[r²SCAN] Ga at the Σ5 (310)[001] symmetric tilt grain boundary in fcc Al, substituting on the most open Al site, one solute atom per 1.01 nm² (remark: this method missed its lab check): segregation energy from a substitutional site in bulk Al (negative if bound) = -0.18 eV